Relaxed structures from a DFT study of N on Si's site at the C core of the 90° Shockley partial in SiC (F-43m)

They can include metastable forms and reference structures, such as a clean host or a free molecule. Learned potentials proposed many of the starting structures, and made any amorphous part.

The defect in the dipole's cell (C288NSi287, charge +1), relaxed in r2SCAN:
576
Lattice="15.0888 -15.1411 0.0158 16.9147 15.1411 -0.0209 0 0 12.3218" pbc="T T T"
C 12.058 -10.413 0.01
Si 13.834 -9.781 0.012
C 8.459 -7.878 0.01
C 13.823 -7.883 0.01
C 15.645 -5.364 0.01
C 20.923 -5.38 0.005
Si 22.7 -4.786 0.022
Si 6.601 -4.692 0.011
Si 12.087 -4.712 0.006
Si 17.435 -4.731 0.006
C 22.751 -2.901 0.023
C 27.844 -2.917 0.007
C 6.524 -2.8 0.006
C 17.539 -2.848 0.001
Si 2.873 -2.194 0.012
C 2.613 -0.304 0.032
Si 0.809 0.321 0.004
Si 6.048 0.364 0.017
C 16.28 2.204 -0.004
C 27.27 2.16 0.006
Si 18.082 2.84 -0.006
Si 29.044 2.828 -0.005
Si 12.824 2.893 -0.001
C 18.156 4.731 0
C 23.556 4.686 0.027
C 12.867 4.76 0.006
Si 25.359 5.334 0.003
Si 14.63 5.374 0.003
Si 19.953 5.355 0.004
C 9.335 7.241 -0.002
C 14.635 7.252 0.006
C 19.97 7.254 0.002
Si 11.102 7.849 0.02
Si 16.401 7.886 0
Si 21.759 7.89 0.006
C 11.079 9.713 0.047
C 16.363 9.774 -0.004
C 21.733 9.792 -0.004
Si 12.826 10.353 0.005
Si 18.127 10.409 -0.007
C 18.03 12.3 -0.015
Si 14.47 12.906 -0.018
Si 10.913 0.5 0.138
Si 23.548 2.759 0.064
Si 24.523 -2.324 0.17
C 25.057 -0.499 0.605
Si 8.812 0.506 1.167
C 26.59 -0.494 1.316
C 9.412 -2.731 1.448
C 13.051 -12.935 1.547
C 14.735 -10.404 1.548
C 20.017 -10.358 1.526
Si 16.497 -9.766 1.541
C 11.135 -7.885 1.546
C 16.484 -7.881 1.516
C 21.756 -7.88 1.532
Si 23.536 -7.294 1.548
Si 18.252 -7.245 1.538
C 12.968 -5.353 1.548
C 18.29 -5.368 1.543
C 7.553 -5.294 1.546
Si 20.067 -4.75 1.546
Si 9.367 -4.658 1.508
C 20.15 -2.869 1.54
C 14.882 -2.843 1.547
Si 11.339 -2.151 1.526
Si 16.699 -2.204 1.54
C 22.173 -0.381 1.489
C 16.938 -0.322 1.526
Si 18.764 0.311 1.498
Si 30.172 0.31 1.511
C 3.251 2.245 1.528
C 13.65 2.21 1.538
C 18.963 2.198 1.528
C 8.445 2.32 1.467
Si 15.427 2.845 1.539
Si 20.798 2.806 1.533
Si 4.976 2.911 1.514
Si 10.198 2.946 1.525
C 15.497 4.732 1.542
C 20.851 4.71 1.542
C 26.247 4.668 1.539
C 10.216 4.794 1.539
Si 6.688 5.404 1.505
Si 11.988 5.377 1.545
Si 17.277 5.366 1.54
C 17.292 7.258 1.541
C 22.675 7.255 1.547
Si 13.746 7.87 1.548
Si 19.073 7.891 1.54
C 13.712 9.748 1.549
C 19.042 9.788 1.536
Si 15.462 10.393 1.536
Si 20.821 10.433 1.535
C 15.37 12.28 1.524
Si 17.108 12.93 1.524
C 16.886 14.824 1.518
Si 14.811 -12.297 1.551
Si 11.131 -9.804 1.552
Si 12.927 -7.251 1.553
Si 7.552 -7.228 1.556
C 23.538 -5.446 1.559
Si 25.29 -4.84 1.625
Si 14.77 -4.729 1.552
C 3.824 -2.81 1.556
Si 21.926 -2.271 1.554
Si 26.965 -2.331 1.555
Si 5.608 -2.14 1.568
C 5.332 -0.25 1.613
C 11.757 -0.302 1.588
Si 13.503 0.318 1.555
Si 3.476 0.352 1.562
Si 26.27 2.727 1.552
Si 22.658 5.331 1.566
C 11.985 7.24 1.558
C 25.262 -2.996 1.714
C 24.386 2.109 1.656
Si 23.921 0.233 1.869
C 9.092 -0.276 2.894
Si 8.601 -2.102 3.021
C 29.277 -0.336 3.011
Si 21.343 0.27 3.019
Si 27.401 0.263 2.963
Si 7.573 2.95 3.014
C 7.569 4.805 3.042
C 15.711 -12.923 3.089
Si 17.457 -12.278 3.092
C 12.051 -10.422 3.089
C 17.384 -10.391 3.087
Si 13.831 -9.784 3.087
Si 19.141 -9.755 3.081
C 8.447 -7.882 3.096
C 13.824 -7.888 3.086
C 19.116 -7.882 3.082
Si 15.6 -7.252 3.085
Si 20.884 -7.271 3.08
Si 10.237 -7.229 3.084
C 15.647 -5.368 3.084
C 20.899 -5.415 3.085
C 10.259 -5.301 3.071
Si 22.668 -4.845 3.092
Si 12.079 -4.702 3.087
Si 17.433 -4.732 3.083
Si 6.653 -4.634 3.093
C 22.675 -3.019 3.089
C 27.847 -2.905 3.102
C 12.166 -2.806 3.096
C 17.536 -2.849 3.08
C 6.647 -2.665 3.091
Si 2.866 -2.194 3.089
Si 14.025 -2.193 3.09
Si 19.328 -2.221 3.077
C 2.622 -0.298 3.087
C 14.299 -0.314 3.111
C 19.548 -0.335 3.056
Si 0.82 0.324 3.071
Si 10.865 0.346 3.091
Si 16.107 0.321 3.086
C 11.014 2.235 3.06
C 16.287 2.208 3.078
C 21.661 2.157 3.096
C 27.244 2.164 3.065
C 5.814 2.359 3.068
Si 12.791 2.847 3.076
Si 18.089 2.84 3.073
Si 29.031 2.817 3.061
C 12.847 4.728 3.083
C 18.162 4.734 3.078
C 23.55 4.683 3.128
Si 25.354 5.329 3.087
Si 9.336 5.399 3.073
Si 14.619 5.359 3.082
Si 19.96 5.359 3.082
C 14.629 7.241 3.085
C 9.326 7.252 3.082
C 19.982 7.265 3.08
Si 11.101 7.845 3.102
Si 16.397 7.881 3.081
Si 21.777 7.907 3.085
C 11.087 9.697 3.129
C 16.36 9.769 3.077
C 21.765 9.832 3.076
Si 12.825 10.356 3.094
Si 18.124 10.407 3.074
C 18.026 12.298 3.064
Si 14.464 12.915 3.056
Si 6.009 0.507 3.214
Si 23.535 2.758 3.185
Si 24.357 -2.348 3.267
C 23.845 -0.514 3.732
Si 8.104 0.513 4.248
C 22.305 -0.502 4.405
C 26.733 -0.381 4.548
C 8.434 2.323 4.548
C 13.037 -12.938 4.622
Si 14.805 -12.302 4.627
C 14.731 -10.408 4.629
C 20.016 -10.354 4.635
Si 11.15 -9.782 4.629
Si 16.495 -9.769 4.633
C 11.145 -7.872 4.623
C 21.758 -7.878 4.627
Si 23.537 -7.283 4.64
Si 7.551 -7.229 4.639
Si 12.933 -7.246 4.62
Si 18.249 -7.249 4.629
C 12.973 -5.353 4.621
C 18.285 -5.374 4.625
C 23.54 -5.429 4.645
C 7.553 -5.298 4.633
Si 20.061 -4.764 4.622
Si 9.364 -4.661 4.623
Si 14.773 -4.729 4.618
C 20.135 -2.893 4.621
C 3.807 -2.828 4.623
C 14.888 -2.847 4.624
C 9.405 -2.734 4.62
Si 21.908 -2.328 4.611
Si 26.959 -2.274 4.632
Si 16.7 -2.205 4.62
Si 5.573 -2.141 4.628
C 16.941 -0.323 4.621
Si 3.414 0.343 4.648
Si 18.744 0.315 4.603
Si 30.151 0.307 4.57
C 3.244 2.245 4.627
C 13.638 2.212 4.623
C 18.951 2.204 4.617
Si 15.425 2.842 4.618
Si 20.778 2.82 4.621
Si 26.34 2.807 4.637
Si 4.972 2.917 4.622
Si 10.192 2.9 4.597
C 15.494 4.73 4.622
C 20.844 4.721 4.628
C 26.283 4.713 4.622
C 10.212 4.766 4.608
Si 22.652 5.342 4.65
Si 6.69 5.403 4.595
Si 11.983 5.366 4.625
Si 17.276 5.363 4.619
C 11.983 7.232 4.637
C 17.291 7.254 4.62
C 22.672 7.261 4.632
Si 13.746 7.864 4.627
Si 19.072 7.886 4.62
C 13.715 9.74 4.627
C 19.038 9.781 4.613
Si 15.461 10.395 4.616
Si 20.815 10.424 4.614
C 15.368 12.286 4.602
Si 17.109 12.932 4.602
C 16.887 14.826 4.584
C 16.481 -7.884 4.655
Si 25.299 -4.828 4.684
C 25.276 -2.976 4.74
Si 11.296 -2.153 4.651
C 5.159 -0.276 4.681
C 11.577 -0.272 4.695
Si 13.439 0.33 4.651
C 24.56 2.143 4.741
Si 24.989 0.259 4.954
C 7.823 -0.281 5.959
Si 21.516 0.261 6.048
Si 8.318 -2.135 6.092
C 19.635 -0.34 6.103
C 29.36 -0.338 6.127
Si 27.567 0.263 6.081
C 21.694 2.158 6.138
C 5.87 2.261 6.144
Si 7.585 2.935 6.101
C 7.573 4.792 6.127
Si 9.342 5.386 6.147
C 18.03 12.3 6.146
Si 14.47 12.906 6.143
C 15.706 -12.923 6.171
Si 17.449 -12.273 6.183
C 12.057 -10.413 6.171
C 17.376 -10.362 6.19
Si 13.834 -9.781 6.167
Si 19.138 -9.736 6.171
C 8.46 -7.878 6.184
C 13.823 -7.883 6.164
C 19.096 -7.864 6.186
Si 20.89 -7.25 6.172
Si 10.259 -7.235 6.169
Si 15.582 -7.235 6.198
C 15.645 -5.364 6.161
C 20.923 -5.38 6.168
C 10.276 -5.326 6.152
Si 22.7 -4.786 6.183
Si 6.601 -4.692 6.172
Si 12.087 -4.712 6.157
Si 17.434 -4.731 6.161
C 22.752 -2.901 6.185
C 27.844 -2.917 6.169
C 6.524 -2.8 6.166
C 12.197 -2.826 6.163
C 17.539 -2.849 6.161
Si 2.873 -2.194 6.171
Si 14.038 -2.218 6.17
Si 19.339 -2.219 6.152
C 2.613 -0.304 6.193
C 14.299 -0.333 6.172
Si 0.809 0.321 6.165
Si 16.096 0.315 6.155
Si 6.048 0.364 6.177
C 16.28 2.204 6.161
C 27.27 2.16 6.166
C 11.07 2.344 6.153
Si 18.082 2.84 6.156
Si 23.548 2.758 6.226
Si 29.043 2.828 6.153
Si 12.824 2.893 6.161
C 18.156 4.731 6.162
C 23.556 4.685 6.191
C 12.867 4.759 6.166
Si 25.359 5.334 6.167
Si 14.63 5.374 6.163
Si 19.953 5.355 6.166
C 9.335 7.241 6.157
C 14.635 7.252 6.166
C 19.97 7.254 6.163
Si 11.102 7.849 6.179
Si 16.401 7.886 6.16
Si 21.759 7.89 6.168
C 11.079 9.713 6.208
C 16.363 9.774 6.157
C 21.733 9.792 6.157
Si 12.826 10.353 6.166
Si 18.127 10.409 6.154
Si 24.523 -2.324 6.331
Si 10.913 0.499 6.299
C 25.057 -0.499 6.767
Si 8.811 0.506 7.326
C 26.591 -0.49 7.478
C 9.411 -2.73 7.609
C 8.446 2.319 7.626
C 13.054 -12.932 7.707
Si 14.814 -12.303 7.71
C 14.738 -10.409 7.708
C 20.027 -10.364 7.692
Si 11.145 -9.797 7.713
Si 16.483 -9.76 7.749
C 11.173 -7.881 7.725
C 21.77 -7.881 7.699
Si 23.545 -7.293 7.71
Si 7.552 -7.227 7.721
Si 12.976 -7.234 7.703
Si 18.244 -7.23 7.746
C 12.966 -5.351 7.706
C 18.295 -5.366 7.703
C 23.54 -5.446 7.72
C 7.553 -5.294 7.708
Si 14.768 -4.781 7.702
Si 9.367 -4.657 7.669
Si 20.074 -4.749 7.706
C 14.892 -2.881 7.727
C 20.149 -2.869 7.7
C 3.824 -2.81 7.716
Si 21.926 -2.27 7.715
Si 26.965 -2.328 7.716
Si 11.336 -2.151 7.688
Si 16.699 -2.217 7.702
Si 5.609 -2.142 7.729
C 22.173 -0.381 7.65
C 16.938 -0.331 7.69
Si 3.479 0.344 7.724
Si 13.501 0.32 7.722
Si 18.763 0.307 7.66
Si 30.173 0.31 7.672
C 3.258 2.234 7.694
C 13.648 2.211 7.702
C 18.963 2.195 7.69
Si 26.275 2.732 7.713
Si 15.426 2.845 7.702
Si 20.798 2.804 7.694
Si 4.981 2.905 7.677
Si 10.199 2.946 7.685
C 15.496 4.732 7.703
C 20.851 4.71 7.704
C 26.257 4.674 7.702
C 10.217 4.794 7.698
Si 22.659 5.331 7.729
Si 6.696 5.402 7.668
Si 11.989 5.378 7.705
Si 17.276 5.366 7.702
C 11.987 7.241 7.717
C 17.292 7.257 7.702
C 22.675 7.255 7.711
Si 13.747 7.87 7.708
Si 19.072 7.891 7.701
C 13.713 9.748 7.709
C 19.041 9.788 7.697
Si 15.462 10.393 7.697
Si 20.821 10.432 7.696
C 15.37 12.28 7.685
Si 17.108 12.929 7.684
C 16.886 14.823 7.679
Si 25.292 -4.839 7.786
C 5.334 -0.253 7.773
C 11.755 -0.302 7.751
C 24.39 2.111 7.818
C 16.4 -7.816 7.87
C 25.263 -2.995 7.876
Si 23.922 0.234 8.031
C 9.09 -0.276 9.054
Si 27.406 0.27 9.125
C 15.714 -12.926 9.25
C 12.081 -10.387 9.249
C 17.396 -10.404 9.248
Si 13.883 -9.773 9.248
Si 19.152 -9.762 9.242
C 19.135 -7.887 9.243
C 14.011 -7.823 9.247
N 15.616 -7.256 9.246
Si 20.902 -7.271 9.241
Si 10.251 -7.224 9.245
C 15.637 -5.566 9.246
C 20.903 -5.415 9.246
C 10.262 -5.3 9.232
Si 17.438 -4.777 9.244
Si 12.078 -4.7 9.248
C 17.519 -2.881 9.241
Si 2.866 -2.197 9.25
Si 19.323 -2.234 9.238
Si 8.599 -2.101 9.182
C 2.622 -0.304 9.248
C 19.543 -0.344 9.217
C 29.279 -0.335 9.172
Si 0.821 0.32 9.231
Si 16.106 0.316 9.246
Si 21.341 0.267 9.18
C 11.013 2.236 9.221
C 16.286 2.204 9.239
C 27.256 2.177 9.226
C 5.819 2.354 9.229
Si 12.79 2.85 9.237
Si 18.088 2.838 9.234
Si 29.047 2.83 9.221
Si 7.577 2.948 9.175
C 12.846 4.731 9.244
C 18.161 4.732 9.239
C 7.576 4.803 9.203
Si 25.36 5.332 9.248
Si 9.342 5.399 9.234
Si 14.619 5.359 9.243
Si 19.959 5.358 9.243
C 14.628 7.242 9.246
C 9.334 7.252 9.243
C 19.98 7.265 9.241
Si 16.396 7.881 9.242
Si 21.775 7.907 9.246
C 16.36 9.769 9.238
C 21.764 9.832 9.236
Si 18.124 10.406 9.235
C 18.025 12.297 9.225
Si 14.465 12.915 9.217
Si 17.464 -12.293 9.253
C 8.457 -7.879 9.257
Si 22.672 -4.844 9.253
Si 6.652 -4.634 9.254
C 22.675 -3.019 9.25
C 27.848 -2.903 9.263
C 12.166 -2.808 9.257
C 6.646 -2.666 9.252
Si 14.025 -2.207 9.251
C 14.299 -0.325 9.272
Si 10.862 0.347 9.252
C 21.661 2.156 9.257
Si 23.537 2.76 9.346
C 23.553 4.685 9.29
Si 11.106 7.845 9.263
C 11.089 9.698 9.29
Si 12.826 10.357 9.255
Si 24.358 -2.347 9.428
Si 6.012 0.503 9.376
C 23.845 -0.512 9.893
Si 8.104 0.512 10.411
C 16.398 -7.818 10.622
C 22.305 -0.502 10.566
Si 16.48 -9.763 10.747
Si 18.241 -7.234 10.743
C 26.735 -0.377 10.707
Si 30.152 0.308 10.731
C 8.435 2.322 10.71
C 16.888 14.826 10.745
C 13.04 -12.935 10.784
Si 14.808 -12.308 10.789
C 14.734 -10.413 10.791
C 20.025 -10.36 10.79
Si 11.163 -9.775 10.79
C 11.183 -7.868 10.766
C 21.772 -7.88 10.782
Si 23.546 -7.283 10.799
Si 7.551 -7.228 10.796
Si 12.982 -7.229 10.791
C 12.971 -5.35 10.785
C 18.29 -5.372 10.786
C 23.542 -5.429 10.806
C 7.553 -5.298 10.793
Si 14.771 -4.782 10.789
Si 20.067 -4.762 10.784
Si 25.301 -4.827 10.845
Si 9.364 -4.659 10.784
C 14.898 -2.885 10.765
C 20.135 -2.893 10.782
C 3.807 -2.829 10.784
C 9.403 -2.733 10.78
Si 21.908 -2.327 10.772
Si 26.96 -2.272 10.792
Si 11.294 -2.153 10.812
Si 16.701 -2.217 10.78
Si 5.574 -2.143 10.789
C 5.161 -0.279 10.843
C 16.941 -0.332 10.779
Si 3.416 0.336 10.808
Si 13.437 0.331 10.806
Si 18.743 0.311 10.763
C 3.251 2.234 10.783
C 13.637 2.213 10.781
C 18.951 2.201 10.777
Si 15.424 2.842 10.777
Si 20.778 2.819 10.782
Si 26.345 2.812 10.799
Si 4.977 2.91 10.781
Si 10.193 2.901 10.759
C 15.494 4.73 10.782
C 20.844 4.72 10.788
C 26.293 4.719 10.781
C 10.213 4.766 10.77
Si 22.652 5.343 10.809
Si 6.698 5.4 10.754
Si 11.983 5.367 10.787
Si 17.276 5.363 10.78
C 11.985 7.233 10.8
C 17.29 7.254 10.781
C 22.671 7.262 10.791
Si 13.747 7.865 10.788
Si 19.071 7.886 10.781
C 13.715 9.74 10.789
C 19.037 9.781 10.774
Si 15.462 10.394 10.777
Si 20.815 10.423 10.775
C 15.369 12.286 10.763
Si 17.109 12.931 10.763
C 25.278 -2.974 10.901
C 11.575 -0.272 10.855
C 24.564 2.146 10.901
Si 24.99 0.261 11.114
C 7.824 -0.282 12.122
Si 21.516 0.261 12.21
Si 27.567 0.263 12.243
C 15.706 -12.923 12.331
Si 17.449 -12.273 12.323
C 17.376 -10.362 12.307
Si 19.138 -9.736 12.315
C 19.096 -7.864 12.301
Si 20.89 -7.251 12.312
Si 10.259 -7.235 12.32
Si 15.582 -7.235 12.297
C 10.276 -5.326 12.31
C 12.197 -2.826 12.32
Si 14.038 -2.218 12.318
Si 19.339 -2.219 12.315
Si 8.318 -2.135 12.254
C 14.298 -0.333 12.318
C 19.635 -0.339 12.264
C 29.36 -0.339 12.287
Si 16.096 0.315 12.311
C 21.694 2.159 12.298
C 5.87 2.261 12.306
C 11.07 2.344 12.314
Si 7.585 2.935 12.263
C 7.574 4.791 12.289
Si 9.342 5.386 12.309
